DFT results

Compound	Symmetry	Case	Method	Remark	Result
MgCu2	Fd-3m, No. 227	-	PW91	-	mean density of states in a window of roughly ±0.2 eV centred on E_F 0.410 states/eV per atom
Ti2TaMoSi4	Pmm2	-1.5% biaxial strain in the (001) plane	DFT-PBE	-	mean density of states in a window of roughly ±0.2 eV centred on E_F 0.464 states/eV per atom
NiCu	P-6m2, No. 187	-	DFT-PBE	doubtful	mean density of states in a window of roughly ±0.2 eV centred on E_F 0.865 states/eV per atom; spin polarization near the Fermi level -25.41 %
PtGe	F-43m, No. 216	-	rSCAN	-	mean density of states in a window of roughly ±0.2 eV centred on E_F 0.409 states/eV per atom; average Fermi velocity 9.862 10⁵ m/s
V2CO	R-3m, No. 166	(0001) plane strained biaxially by -4.5%, remaining dimensions unchanged	DFT-PBEsol	-	mean density of states in a window of roughly ±0.2 eV centred on E_F 0.522 states/eV per atom; average Fermi velocity 4.197 10⁵ m/s; energy difference ΔE with respect to the unstrained lattice 83.53 meV per atom; average of the two in-plane principal stresses (tension taken as positive) -36.13 GPa
Si4Ge3C	P-43m, No. 215	+1% uniaxial strain parallel to [111]	DFT-PBE	-	mean density of states in a window of roughly ±0.2 eV centred on E_F 0.059 states/eV per atom; energy difference ΔE with respect to the unstrained lattice 1.017 meV per atom; uniaxial tensile stress (negative in compression) 1.804 GPa
rock-salt LaAs	-	-	PBE+D3(BJ)	doubtful	mean density of states in a window of roughly ±0.2 eV centred on E_F 0.102 states/eV per atom
B4NPSb2	R3m	-	DFT-r2SCAN	-	mean density of states in a window of roughly ±0.2 eV centred on E_F 0.105 states/eV per atom
LuAsSe2Te2	P-6m2, No. 187	lattice fixed to that of ScAsSe2Te2	DFT-PBE	doubtful	mean density of states in a window of roughly ±0.2 eV centred on E_F 0.713 states/eV per atom
Pd4Sn3Si	R3	-	DFT-PBEsol	-	mean density of states in a window of roughly ±0.2 eV centred on E_F 0.430 states/eV per atom
TiTa4VC4	C2/m	+2% biaxial strain in the (001) plane, other dimensions held	DFT-PBE	-	mean density of states in a window of roughly ±0.2 eV centred on E_F 0.276 states/eV per atom
Ni2AuPb	Fm-3m	on the lattice of Ni2AuSn	BLYP	-	mean density of states in a window of roughly ±0.2 eV centred on E_F 0.727 states/eV per atom; average Fermi velocity 5.005 10⁵ m/s; largest local magnetic moment (spin contribution) 0.000 μB